Simulation summary

crystal & symmetry & system & functional & remark & result \\
\hline
ScTi3N4 & R-3m & - & DFT (PBEsol) & - & near-Fermi-level density of states (DOS, window half-width ≈ 0.4 eV) 0.345 states/eV per atom; Voigt–Reuss–Hill shear modulus 195.7 GPa; Young's modulus (Voigt–Reuss–Hill average) 475.3 GPa; elastic stiffness coefficient c11 528.2 GPa; elastic stiffness coefficient c12 141.3 GPa; elastic stiffness coefficient c13 161.2 GPa \\
NbMoS2Se2 & P-6m2 & Bi substituting for Mo, 1 in 4 & DFT-LDA & doubtful & near-Fermi-level density of states (DOS, window half-width ≈ 0.4 eV) 0.609 states/eV per atom \\
hafnium ditelluride & P-3m1, no. 164 & - & optB88-vdW & - & near-Fermi-level density of states (DOS, window half-width ≈ 0.4 eV) 0.262 states/eV per atom \\
cerium hexaboride & Pm-3m, no. 221 & - & DFT (PBE) & doubtful & near-Fermi-level density of states (DOS, window half-width ≈ 0.4 eV) 0.695 states/eV per atom; spin polarization ratio near the Fermi energy 88.22 % \\
Cd2SSe & R-3m, no. 166 & neutral native Cd interstitial, supercell of 28 atoms & DFT-LDA & - & near-Fermi-level density of states (DOS, window half-width ≈ 0.4 eV) 0.105 states/eV per atom \\
In2Ga2P3Bi & Cm, no. 8 & Sn-on-In substitution (next to 4 P), 12.5% Sn-doped & revPBE & - & near-Fermi-level density of states (DOS, window half-width ≈ 0.4 eV) 0.154 states/eV per atom \\
chromium manganese oxide (CrMnO4) & Cmmm, no. 65 & - & PW91 & - & near-Fermi-level density of states (DOS, window half-width ≈ 0.4 eV) 0.330 states/eV per atom; spin polarization ratio near the Fermi energy -66.77 %; largest local spin magnetic moment μ_spin 2.459 μ_B \\
niobium molybdenum nitride (NbMoN2) & P-6m2, no. 187 & W-on-Mo substitution, 1-in-9 replacement & DFT-LDA & - & near-Fermi-level density of states (DOS, window half-width ≈ 0.4 eV) 0.559 states/eV per atom \\
MgSc7 & P-6m2 & neutral Sc vacancy (site 3 of 3), 24-atom cell & DFT (r2SCAN) & - & near-Fermi-level density of states (DOS, window half-width ≈ 0.4 eV) 1.626 states/eV per atom \\
pyrite-type PtSb2 & Pa-3 & - & rev-vdW-DF2 & - & near-Fermi-level density of states (DOS, window half-width ≈ 0.4 eV) 0.208 states/eV per atom \\
IrRuRh3NiAl6 & Fmmm, no. 69 & - & DFT (r2SCAN) & - & near-Fermi-level density of states (DOS, window half-width ≈ 0.4 eV) 0.265 states/eV per atom; energy relative to the composition-weighted average of Ru2Rh3NiAl6 and Ir2Rh3NiAl6 in their Pmmm forms -15.35 meV per atom \\
intermetallic Ag6InSn & Pmm2, no. 25 & neutral Sn-site vacancy, supercell of 32 atoms & revPBE & - & near-Fermi-level density of states (DOS, window half-width ≈ 0.4 eV) 0.280 states/eV per atom \\
intermetallic ZrW2 & Fd-3m, no. 227 & - & r2SCAN+rVV10 & - & near-Fermi-level density of states (DOS, window half-width ≈ 0.4 eV) 0.447 states/eV per atom \\
NbSi2C3 & P3m1, no. 156 & neutral Si-on-Nb antisite defect, supercell of 24 atoms & MS2 & - & near-Fermi-level density of states (DOS, window half-width ≈ 0.4 eV) 0.248 states/eV per atom \\
intermetallic KCo2In9 & P6/mmm, no. 191 & neutral Co-site vacancy, supercell of 24 atoms & DFT (r2SCAN) & - & near-Fermi-level density of states (DOS, window half-width ≈ 0.4 eV) 0.337 states/eV per atom \\
Ga4Sb3P & P-43m, no. 215 & - & DFT (PBE) & doubtful & near-Fermi-level density of states (DOS, window half-width ≈ 0.4 eV) 0.036 states/eV per atom \\